Computed values

Compound	Space group	Case	Theory	Calculated band gap [eV]
Cd2PdB2F14	P-3	-	HSE06	4.38
AcGe2	Cmmm	-	r2SCAN	0.00
Mo5W4Se6S36	P3	start: r²SCAN	GW (G0W0@r2SCAN)	2.48
Ti3C	P-6m2	spin-restricted	r2SCAN	0.00
InTlTeO6	P-42_1m	-	r2SCAN+rVV10	0.16
Zn3AlAsS3	Pmn21	-	HSE06	2.86
Ti16Ge8O47Se	P1	spin-restricted	HSE06	3.70
HgMg4S5	R3m	-	HSE06	2.28